Within LDA, the (010) face of GeNiPdSi in Pmc2_1 (11.8 Å thin film) is found to have a surface energy σ of 1.9 J/m².
Within PBE, the (11-20) surface of SrMg2Bi2 in P-3m1 (9.6 Å film) is found to have a calculated band gap of 0.7 eV.
Selenium-site arsenic (3-fold site) in paraguanajuatite (dibismuth triselenide) (8.33% As-doped) was studied in PBE+D3(BJ), where its cell length a equals 4.123 angstrom, its unit-cell parameter c equals 28.16 angstrom, its mean dopant-site bond length (CN = 3) equals 2.840 angstrom and its relative change in mean atomic volume equals -1.654 %.
hexagonal iron monogermanide in P6/mmm was studied in PBEsol, where its formation enthalpy equals -0.2 eV/atom.
Within LDA, a sheet of S2Se2SnTi in Cm (thickness 1 layer) (remark: doubtful: it includes the strain energy of another functional's geometry) is found to have a formation enthalpy of -0.7 eV/atom.
A neutral vacant carbon site (site 1 of 3) in a sheet of C3Pb3Si2 (32-atom supercell, elemental reference states) was studied in PET-MAD-S 1.6 (machine-learned potential), where its defect formation enthalpy ΔH_f equals -2.4 eV.
Within HSE06, cadmium-site thallium in a sheet of cadmium diiodide (substitution level 1/12) is found to have a CBM depth below vacuum of 5.8 eV.
Within revPBE, a neutral tellurium antisite on the calcium site (next to 6 Te) in ordered CaTe0.75Se0.25 in Pm-3m (supercell of 32 atoms) (remark: doubtful: the moment doesn't fit the electron count, so bands are partly filled on this k-mesh) is found to have a calculated largest energy gap near the Fermi level of 0.911 eV and a calculated E_LUMO − E_HOMO of 0.000 eV.
The (11-20) face of CSeZr2 in R-3m (5.2 Å thin film) was studied in PBE, where its E_vac − E_F equals 3.7 eV.
Within PET-MAD-S 1.6+D3(BJ) (machine-learned potential), a neutral vacant tellurium site (site 3 of 5) in BiSb3SeTe5 in Cm (30-atom supercell, elemental reference states) is found to have a defect formation enthalpy ΔH_f of 1.6 eV.
wurtzite gallium mononitride in P6_3mc was studied in LDA (remark: doubtful: it includes the strain energy of another functional's geometry), where its formation enthalpy equals -0.7 eV/atom. As measured, it has a formation enthalpy of -37.7 kcal/mol, or -0.817 eV/atom (standard heat of formation extracted from N2 equilibrium pressure curve, equilibrium N2 pressure).
Within PBE, the (100) surface of Ga3PSb2 in I-4m2 (4.2 Å film) is found to have an average nearest-neighbor distance of 2.491 angstrom, a film thickness t from the outermost nuclear positions of 4.021 angstrom and a minimum interatomic distance of 2.300 angstrom.
The (110) surface of RhPtAl2 in P4/mmm (6.6 Å film) was studied in PBEsol, where its calculated band gap equals 0.0 eV.
Within rev-vdW-DF2, a sheet of boron nitride in Fmm2 (2-layer) is found to have an effective mass of electrons of 0.45 m₀.
Within HSE06, the (11-20) face of layered hexagonal aluminium nitride (8.3 Å thin film) is found to have a CBM depth below vacuum of 2.4 eV. When AlN (phase not stated) is measured, the electron affinity is 1.9 eV (clean surface, approximate).
A neutral vacant lead site in Pb2Se3Sn in P-3m1 (24-atom supercell, elemental reference states) was studied in PET-OMat-S (machine-learned potential), where its defect formation enthalpy ΔH_f equals 1.4 eV.